Computed values

At the HISS level, the (100) surface plane of KLiZnO2 (potassium lithium zinc oxide) (space group No. 12) (9.3 Å thick film) (remark: doubtful: it includes the strain energy of another functional's geometry) shows a surface energy of 0.62 J/m².